Computed values

| crystal | space group | system | functional | remark | result |
|---|---|---|---|---|---|
| Ge(100)-(2×1), with one OH and one H on each dimer, and every OH on the same side of the row | - | adsorbed product of the step O-H* + BCl3 → O-BCl2* + HCl, coverage 0.78 per nm² | r²SCAN on r²SCAN+rVV10 geometries | the product may have lower forms | adsorbate-induced vacuum level shift relative to the adsorbate-free surface 0.35 eV |
| the reaction RhH(CO)* → RhH* + CO* on Rh(111) | - | - | r²SCAN+rVV10//rev-vdW-DF2 | this method puts whole depositions too far uphill; the slab's lower magnetic state isn't used | reaction energy with each species adsorbed separately 0.22 eV |
| bixbyite In2O3 | Ia-3 | substitutional copper impurity at the indium site, In site with S6 symmetry, neutral charge state, 2 unpaired electrons | PBEsol (partly with r²SCAN force constants) + T-matrix and Boltzmann transport | the same calculation in r2SCAN missed its lab check; leaves out scattering by the defect's spin or reorientation | lattice thermal conductivity at 300 K for a defect concentration of 1 × 10¹⁷ cm⁻³ 12.8 W m-1 K-1; lattice thermal conductivity at 300 K for a defect concentration of 1 × 10¹⁸ cm⁻³ 12.8 W m-1 K-1; k_L (300 K, defect conc. 1e19 cm⁻³) 12.7 W m-1 K-1; κ_latt(300 K) at a defect concentration of 1×10²⁰ cm⁻³ 12.2 W m-1 K-1; lattice thermal conductivity at 300 K for a defect concentration of 1 × 10²¹ cm⁻³ 9.77 W m-1 K-1 |
| 4H-SiC(0001), with one H on each top Si atom | - | reaction Si-H* + Si2Cl6 → Si-Si(SiCl3)Cl2* + HCl (ligand exchange on a hydrogen-ended surface; SiCl3 = trichlorosilyl), cell area 0.98 nm² | r²SCAN+rVV10 | on the hexagonally stacked one of this polytype's two terraces | net Hirshfeld charge on the reacting Cl centre at the saddle point -0.12 e; E_HOMO (slab, vs. vacuum, after reaction, any gas product removed) -6.70 eV; position of the reacted slab's lowest empty electronic state relative to E_vac after release of any product gas -3.88 eV; outward dipole moment change Δμ per cell after the reaction step, relative to the surface before it, excluding any gas-phase product -0.31 e Å |
| CH2OH* → CH2* + OH* on Ru(0001) | - | - | r²SCAN+rVV10//rev-vdW-DF2 | the same calculation in rev-vdW-DF2 missed its lab check | E_a from the adsorbed reactant 0.59 eV |
| a-InGaO (In:Ga = 3:1) | - | O atom (bonded to 1 In and 2 Ga; 3.79 Å from the defect) at interstitial H (charge +1; as a hydroxyl; nearest metals In at 2.6 Å, In at 2.7 Å, In at 2.8 Å, Ga at 2.9 Å and In at 3.5 Å) | LAK on r²SCAN geometries | such values missed their lab check; a learned potential made the glass | ¹⁷O NMR quadrupolar coupling parameter C_Q 5.70 MHz |
| TiN/Zn0.67Mg0.33O/TiN stack in short circuit ((0001)-oriented wurtzite film, Ti-terminated (111) electrodes) | - | 8 cation planes thick, ordered alloy with zigzag chains of the rarer cation, rock-salt TiN strained to fit the film, single domain, at the interface that the polarization points away from | r²SCAN+rVV10 | not checked against measurements; the electrode is strained by up to 6.1%; an interface reacted | number of contacts per unit area between film Mg and electrode Ti atoms 11.0 per nm²; length of the shortest contact between magnesium in the film and titanium in the electrode 2.99 angstrom; average Mg(film)–Ti(electrode) contact distance 2.99 angstrom |
| AlN | P63mc | wurtzite, [2-1-10] tension under constant 2 GPa hydrostatic tensile stress, other stress components relaxed, stress and strain relative to the hydrostatic state | r²SCAN | - | strain perpendicular to both the pulling direction and [0001] at 1% axial extension -0.3 %; strain perpendicular to both the pulling direction and [0001] at 2.5% axial extension -0.7 %; strain perpendicular to both the pulling direction and [0001] at 5% axial extension -1.5 %; strain perpendicular to both the pulling direction and [0001] at 7.5% axial extension -2.3 %; strain perpendicular to both the pulling direction and [0001] at 10% axial extension -3.1 %; strain perpendicular to both the pulling direction and [0001] at 12.5% axial extension -4.0 % |
| diamond cubic Si | Fd-3m | Zn on Si's site next to interstitial Cu, charge 0, spin 1/2, about Cs symmetry, nucleus: Cu with 1 Zn at 2.32 Å and 7 Si at 2.52 to 2.89 Å, part of the defect, 2.53 Å from the atom with the most spin | DD-PBE0 on HSE06 geometries | transition-metal guests' couplings missed their lab check; much of the isotropic part may be the PAW potential's error; the orbital term is left out, and may be large | copper-63 isotropic hyperfine parameter -63.7 MHz |
| Al(C2H5)2I adsorbed on Al-terminated Al3Ti(110) | - | - | detailed balance with unit sticking on rev-vdW-DF2 | this method missed its lab check on binding energies; some starts fell apart, so it may be short-lived | log₁₀ of the desorption rate coefficient in s⁻¹ at 200 °C 3.9; log₁₀ of the desorption rate coefficient in s⁻¹ at 300 °C 6.3; log₁₀ of the desorption rate coefficient in s⁻¹ at 400 °C 8.0 |
| gaseous PCl2(NHtBu)⁺ | - | doublet, cation of: (tert-butylamino)dichlorophosphine | ωB97X-D3(BJ) | the ion is at best metastable | length of the shortest bond between central P and ligand Cl 1.966 angstrom; longest P–Cl distance from the central atom to a ligand 1.976 angstrom; interatomic distance d(P-N) 1.613 angstrom; chlorine–phosphorus–chlorine angle 109 degrees; smallest chlorine–phosphorus–nitrogen angle 107 degrees; largest Cl–P–N bond angle 113 degrees |
| gaseous Mg(tBu) | - | name: (tert-butyl)magnesium | ωB97M-V//ωB97X-D3(BJ) | not checked against measurements | adiabatic IE 6.20 eV |
| the gas-phase dissociative ionization e⁻ + NiCl2(OMe2) → NiCl2 + Me2O⁺ + 2 e⁻ | - | - | r²SCAN-D4//ωB97X-D3(BJ) | not checked against measurements | thermodynamic energy threshold E_thr at 0 K 10.30 eV |
| first intermediate in the aqueous cleavage of the Ge-O bond of GeF3-OSiH3 (a cluster model of SiGe's oxide) by HF2⁻ | - | 3 further explicit waters, etchant at 1 mol/L, associative path; at this point: adduct | ωB97M-V/SMD//B3LYP-D4 | - | Wiberg bond order (WBO) of the germanium–oxygen bond to the leaving group 0.73; IAO atomic charge at the Ge centre 1.91 e; leaving O atom charge (IAO) -0.98 e |
| 12-cation-layer unsupported (100) slab of anatase TiO2 (space group I41/amd) | - | unpassivated | one-shot HSE06 on r²SCAN+rVV10 orbitals and geometries | this method missed its lab check; the k-mesh can miss a band edge | depth of the bulk valence band maximum below the higher of the two surface vacuum levels 8.12 eV; ionization energy from the bulk VBM at the surface with the lower vacuum level 8.09 eV |
| a-InGaZnO4 (6.9 OH/nm²) | - | band of the O-H stretch of weakly hydrogen-bonded OH bonded to Ga (one mode per cell), 1.2 nm² surface cell | r²SCAN+rVV10 | one small patch, and a learned potential made the glass | average length of the stretching bonds 0.969 angstrom; bond-projected interatomic force constant in Cartesian coordinates 47.0 eV/Å²; hydrogen-bonding distance r(H···O) 2.22 angstrom |
| 3R-MoS2 | - | arsenic interstitial, chemical potentials referenced to the elemental phases | rev-vdW-DF2 with HSE06 band edges | a lower state may be missing; not checked against measurements | formation energy (E_F = E_g/2) 4.11 eV; q minimizing the formation energy E_f(q) at E_F = E_g/2 above the VBM -1 e |
| clean m-ZrO2(-111) | - | ligand transfer O* + Hhfac → O-H* + hfac*, which hands hfac to a top Zr atom (originally bonded to 6 O), 1.33 nm² supercell | r²SCAN+rVV10 | not checked against measurements | ΔE from the separated reactants to the product -2.54 eV; reaction energy (from the separated reactants to the product, in the surface's lowest form found) -3.04 eV |
| a-HfO2/a-InGaZn4O7 stack | - | O atom (bonded to 4 Hf at 2.05 to 2.63 Å; 1.7 Å into the amorphous HfO2 from the interface) in a stack | HSE06 ΔSCF | atoms' shifts narrowly missed their lab check; one small model of the interface; includes this model's interface dipole | core-level shift (CLS) of O 1s from its mean binding energy at interior sites of the amorphous InGaZn4O7 -0.14 eV |
| α-quartz SiO2(0001) with 9.7 geminal silanols per nm² | - | recoil ejection of OH from the surface, T = 0 K, supercell area 1.44 nm², one trajectory following a 8.136 eV outward normal recoil of the whole OH species, with its O atom 0.01 Å deeper than the topmost atom and 1 O–Si bond to the surface | r²SCAN molecular dynamics | - | out-of-plane translational kinetic energy of the OH group at time 5.76 fs 6.81 eV; out-of-plane translational kinetic energy of the OH group at time 12.32 fs 4.63 eV; out-of-plane translational kinetic energy of the OH group at time 20.32 fs 2.77 eV; out-of-plane translational kinetic energy of the OH group at time 29.32 fs 1.70 eV; out-of-plane translational kinetic energy of the OH group at time 42.82 fs 1.07 eV; out-of-plane translational kinetic energy of the OH group at time 57.82 fs 0.79 eV |
| reaction Hacac* → acac* + H* on Si-terminated PtSi(011) (axes b < a < c) | - | Hacac: acetylacetone (enol), acac: acetylacetonate | optB88-vdW//rev-vdW-DF2 | the same calculation in rev-vdW-DF2 missed its lab check | E_a from the adsorbed reactant 1.02 eV; transition-state level on the energy profile, with the gas-phase reactant as zero -1.04 eV |
| gas-phase reaction Si(OEt)4 + NH3 → Si(NH2)(OEt)3 + EtOH | - | - | PBE0-D3(BJ) | not checked against measurements | reaction enthalpy change, ΔH_rxn (298 K) 48.1 kJ/mol; reaction entropy change at 298 K, 1 bar 53 J/(mol K) |
| a-GaZnO (Ga:Zn = 1:1) | - | metal with a share of the trapped electrons at an O vacancy (charge 0) | r²SCAN ΔSCF | not checked against measurements; a learned potential made the glass | Zn 2p binding energy minus its mean over Zn atoms in the defect-free film, highest of 5 sites where the atom in question is Zn 0.40 eV; 1σ scatter in ΔE_B(Zn 2p) over 5 sites where the atom is Zn 0.25 eV |
| hydroxylated m-HfO2(001) [7.6 bridging OH nm⁻², 3.8 OH nm⁻² → F] | - | 1.05 nm² supercell | r²SCAN+rVV10 | - | back-bond scission count per cell 0.0 |
| gaseous Fe(CO)4(OH2) | - | name: aquatetracarbonyliron | ωB97M-V without VV10//ωB97X-D3(BJ) | not checked against measurements | mean static electronic polarizability volume α′ 14.7 Å³ |
| amorphous Al2O3 surface with an OH density of 7.2 nm⁻² | - | reaction HfCl4 → HfCl3* + Cl*, surface cell area 1.11 nm² | optB88-vdW//r²SCAN+rVV10 | r2SCAN+rVV10 missed its lab check on barriers; includes a surface proton's move; one patch of a glass that a learned potential made; other bonds change too; the slab has a lower form | energy barrier with respect to the adsorbed state 0.12 eV |
| aqueous oxidation of the Si-Si bond of SiH2-SiH2 in the ring SiH2(SiH2)4 (a cluster model of amorphous silicon) by HO2⁻ | - | explicit solvation by 3 extra H2O, etchant conc. 1 M, nonconcerted oxidation, alternate mechanism to the lowest found | PBE0-D3(BJ)/SMD//B3LYP-D4 | this method missed its lab check | free energy of activation ΔG_act (25 °C, max. rise from reactants or any prior minimum) 44.8 kJ/mol |
| a-Ga2O3 | - | O atom (bonded to 3 Ga; 2.45 Å from the defect) at an O vacancy (charge 0; the missing O was bonded to 4 Ga; nearest metals Ga at 1.5 Å, Ga at 1.8 Å, Ga at 2.3 Å, Ga at 2.3 Å and Ga at 3.4 Å) | r²SCAN | not checked against measurements; a learned potential made the glass; with the core hole its sign may differ | ΔE_B(O 1s, initial state) with respect to the pristine-film O average -0.39 eV; initial-state O 1s core-level binding energy shift relative to the same atom in the defect-free structure 0.36 eV |
| O-vacancy defect with NH added, near the a-HfO2/a-In2O3 heterointerface | - | within non-crystalline HfO2, 2.0 Å from interface no. 1 | r²SCAN | one site in one model; a metastable level in HSE06; the passivant doesn't stay bonded at the defect; includes a wider rearrangement of the stack; the same calculation in HSE06 missed its lab check | E_t − E_v (+4/+3), a-In2O3 1.01 eV; E_t − E_v (+3/+2), a-In2O3 0.98 eV |
| H2 as a molecular interstitial in an amorphous oxide with cation composition In:Zn = 1:5 | - | sites beside voids, averaged | DD-PBE0 + transition-state theory with r²SCAN prefactors | a learned potential made the glass; not checked against measurements | lg of the lowest-barrier H2 → metal–H + hydroxyl rate in s⁻¹, 0 charge state, 100 °C 6.4; lg of the lowest-barrier H2 → metal–H + hydroxyl rate in s⁻¹, 0 charge state, 250 °C 7.9; lg of the lowest-barrier H2 → metal–H + hydroxyl rate in s⁻¹, 0 charge state, 400 °C 8.8 |
| gas-phase dissociative electron attachment e⁻ + 2-C4F8 → CF3CFCF⁻ + CF3 | - | parent molecule: (E)-octafluoro-2-butene | r²SCAN-D4//ωB97X-D3(BJ) | not checked against measurements | thermodynamic energy threshold E_thr at 0 K 1.54 eV |
| Si–O bond-breaking reaction in the etching of SiGe oxide by aqueous HF with H3O⁺, modeled by the SiF3-OGe(OH)3 cluster | - | associative reaction path, 1 M etchant as a preformed complex, 3 added explicit waters | ωB97M-V/C-PCM//B3LYP-D4 | this method missed its lab check; the change with temperature is unreliable | log10 of the Eyring rate constant per bond (s⁻¹) at 80 °C and 1 M preassociated etchant 2.2 |